Simulation summary

Compound	Symmetry	Case	experiment	Theory	Result
orthorhombic V<sub>3</sub>Li<sub>2</sub>F<sub>8</sub>	F222, #22	-	-	r²SCAN+rVV10	density 3.49 g/cm³; energy above competing phases 53 meV/atom; cohesive energy 4.98 eV/atom
orthorhombic FeSb<sub>2</sub>	Pnnm, #58	spin polarisation off	FeSb2 (loellingite, Pnnm): density 8.16 g/cm³ (298 K)	DFT-r2SCAN	density 8.36 g/cm³; cohesive energy 3.12 eV/atom
orthorhombic CaCO<sub>3</sub>	Ama2, #40	-	CaCO3 (R-3c): cohesive energy 2849.3 kJ/mol (298 K, enthalpy of atomisation at 298.15 K); CaCO3 (calcite, R-3c): density 2.72 g/cm³	DFT-PBE	density 2.59 g/cm³; energy above competing phases 46 meV/atom; cohesive energy 6.06 eV/atom
monoclinic CdAuC<sub>3</sub>N<sub>3</sub>	P2<sub>1</sub>/m, #11	-	-	DFT-r2SCAN	density 4.48 g/cm³; energy above competing phases 409 meV/atom; cohesive energy 4.86 eV/atom
monoclinic SF<sub>2</sub>	C2, #5	-	-	r²SCAN+D4	density 2.13 g/cm³
rhombohedral Th<sub>2</sub>SbI<sub>2</sub>	R-3m, #166	-	-	DFT-r2SCAN	density 7.25 g/cm³; energy above competing phases 27 meV/atom; cohesive energy 4.55 eV/atom; states at Fermi level 0.52 per eV per atom
hexagonal CuYbSb	P6<sub>3</sub>/mmc, #194	-	-	DFT-r2SCAN	density 8.89 g/cm³; energy above competing phases -24 meV/atom; cohesive energy 3.60 eV/atom
La2CrO6	C2/c	-	-	DFT-PBE	density 5.40 g/cm³; energy above competing phases -59 meV/atom; cohesive energy 6.31 eV/atom
layered perovskite NiK<sub>2</sub>F<sub>4</sub>	-	-	-	r²SCAN+rVV10	density 3.45 g/cm³; energy above competing phases -5 meV/atom; cohesive energy 4.24 eV/atom
orthorhombic YbRbI<sub>3</sub>	Pnma, #62	-	-	DFT-r2SCAN	density 5.03 g/cm³; energy above competing phases -8 meV/atom; cohesive energy 3.07 eV/atom
orthorhombic Be<sub>2</sub>La<sub>2</sub>O<sub>5</sub>	Ima2, #46	-	Be2La2O5 (monoclinic, C2/c): density 6.061 g/cm³ (single crystal)	DFT-r2SCAN	density 6.13 g/cm³; energy above competing phases 164 meV/atom; cohesive energy 6.50 eV/atom
CuRuO3	C2	-	-	DFT-r2SCAN	density 6.78 g/cm³; energy above competing phases 126 meV/atom; cohesive energy 4.64 eV/atom
monoclinic V<sub>2</sub>O<sub>5</sub>	C2/m, #12	-	V2O5 (Pmmn): cohesive energy 5.68 eV per atom (atomization enthalpy at 298 K, from measured heats, thermochemical cycle); V2O5 (orthorhombic, Pmmn): density 3.36 g/cm³	r²SCAN+rVV10	density 3.33 g/cm³; energy above competing phases 40 meV/atom; cohesive energy 5.90 eV/atom
monoclinic Sc<sub>2</sub>B<sub>3</sub>C<sub>9</sub>	Pm, #6	-	-	DFT-PBE	density 2.98 g/cm³; cohesive energy 7.21 eV/atom
monoclinic TcVLaCaO<sub>6</sub>	Pc, #7	-	-	r²SCAN+U	density 5.91 g/cm³
monoclinic Ni<sub>3</sub>GeBiS<sub>2</sub>	C2/m, #12	-	-	r²SCAN+rVV10	density 7.41 g/cm³; energy above competing phases 68 meV/atom; cohesive energy 4.23 eV/atom; states at Fermi level 0.37 per eV per atom